DFT results

Compound	System	Method	Remark	Result
unpassivated Ge(100) surface, p(2×2) reconstruction with buckled dimers	etch step CF4(g) → CF3 (on 1 Ge) + F (on 1 Ge) (CF4 breaking its C-F bond), 1.28 nm² surface cell	rev-vdW-DF2//r2SCAN+rVV10	not checked against measurements	reaction energy ΔE for the same dissociation step (most stable product found relative to the isolated reactants, possibly bonded differently than in the equation) -1.39 eV
adsorbate-free bixbyite In<sub>2</sub>O<sub>3</sub>(111)	etch step *InF2 + HF(g) → *InF2-F + H (on 1 O), where F is shared with In and In (HF splitting its H-F bond; once the site has reacted with 2 HF), 1.78 nm² surface cell	rev-vdW-DF2//r2SCAN+rVV10	not checked against measurements; an adsorbed atom ends beneath the surface; other bonds change too	ΔE of the same dissociation, separated reactants to lowest-energy product found, bonding not necessarily as in the equation -0.48 eV